Crystal, Space group, Functional, Remark, Result
Al₂CoZr₆, P6̄2m, r2SCAN, -, rigidity modulus 58 GPa; Young's modulus E 148 GPa
NiGdGe₃, Cmmm, r2SCAN, -, V/N 18.1 Å3/atom
RhU₂C₂, I4/mmm, "the Hubbard-I limit (on PBEsol, with multiplets scaled as the lanthanides' are)", -, Hubbard-I f-ion valence 4; energy to transfer an electron from the valence band to the f shell (Hubbard-I) 1.5 eV
CrCs₂F₄, Immm, r²SCAN+U, -, largest atomic magnetic moment 3.13 Bohr magnetons; magnetisation μ_0M 0.00 T; E(lowest non-FM order) − E(FM) -3.4 meV per magnetic atom
sulvanite-type Cu3TaSe4, P-43m, r2SCAN, -, computed E_g (direct) 2.23 eV
CsCu3O2, P-3m1, r2SCAN, -, density 4.68 g cm⁻³; signed distance to the hull of all other phases (positive above) -16 meV/atom; cohesive energy 3.83 eV atom⁻¹
InNi₄Mn, P4/mmm, r2SCAN, the magnetic order is undecided, total magnetic moment per atom 0.14 μ_B/atom
Rb2Ni4O8(CO3), P3m1, r²SCAN+rVV10, -, density 3.66 g cm⁻³; cohesive energy 4.62 eV atom⁻¹; density of states at the Fermi level 0.27 per eV per atom
CuPd₂Co₂, P4₁2₁2, r2SCAN, -, largest atomic magnetic moment 2.08 Bohr magnetons; magnetisation μ_0M 0.79 T; Fermi-level spin polarization magnitude 70 %; E(lowest non-FM order) − E(FM) 115 meV per magnetic atom
TiSiP, Pnma, "the learned potential PET-MAD, at its own relaxed structure and not DFT's", -, MLIP-relaxed volume 14.52 Å3/atom; MLFF formation energy at the MLFF-optimized geometry -0.745 eV atom⁻¹; MLIP E_hull (MLIP-relaxed structure) 134 meV/atom
Fe2O(AsO4), C2/c, r²SCAN+U, -, maximum altermagnetic spin splitting 0.42 eV; average altermagnetic spin splitting 0.088 eV
Pt₂Hf₆O, I4/mmm, r2SCAN, -, heat of formation -1.11 eV atom⁻¹